Simulation summary

Au3CuSn3 (R-3) / PET-OMat-S (machine-learned potential) / bulk modulus: 50 GPa
Ca2RuSi2 (C2/m) / PET-MAD-S 1.6 (machine-learned potential) / shear modulus (Hill average): 40.62 GPa / Young's modulus (Hill average): 97.08 GPa / Poisson's ratio (Hill average): 0.195 / longitudinal speed of sound in a polycrystal: 5.325 km/s / transverse speed of sound in a polycrystal: 3.278 km/s / elastic Debye temperature: 391.2 K